| Crystal | Symmetry | System | Functional | Result | experiment |
|---|---|---|---|---|---|
| Pb₂GeSeTe₂ | #44 | - | optB88-vdW | theoretical min. direct gap 0.660 eV | - |
| yttrium telluride YTe₂ | #129 | - | PET-MAD-S 1.6 (machine-learned potential) | V/N 29.2 Å^3/atom | - |
| TlPbTeBr | #160 | - | PET-OMAD-S (machine-learned potential) | polycrystalline shear modulus in the Voigt-Reuss-Hill approximation 9.50 GPa; E_VRH 25.41 GPa; single-crystal elastic constant C11 35.49 GPa; single-crystal elastic constant C12 19.73 GPa; single-crystal elastic constant C13 21.27 GPa; single-crystal elastic constant C33 40.39 GPa | - |
| Sc9Hf2Zr | Immm | -0.75% uniaxial strain along [010] | r2SCAN | length of lattice vector a 4.612 angstrom; b 8.972 angstrom; c lattice constant 13.85 angstrom; calculated density 4.941 g cm⁻³; average nearest-neighbor distance 3.210 angstrom; shortest Hf nearest-neighbour distance 3.215 angstrom | - |
| tantalum palladium sulfide TaPdS₂ | #166 | - | PET-OMat-S (machine-learned potential) | formation enthalpy -0.69 eV atom⁻¹ | - |
| 211 MAX phase vanadium aluminum carbide | - | (112̄0) plane strained biaxially by -1.5% | LDA | theoretical electronic band gap 0.00 eV | unstrained V2AlC (MAX phase, P63/mmc): band gap = 0 eV (a metal, no gap) |
| intermetallic MoGa | #63 | - | BEEF-vdW | N(E) within ~0.2 eV of EF 0.880 states/eV per atom; mean Fermi velocity ⟨vF⟩ 3.354 10⁵ m/s | - |
| LiNbIrTl | F-43m | - | TASK | directional harmonic mean hole mass ⟨1/mh*⟩⁻¹ 0.291 m_0 | - |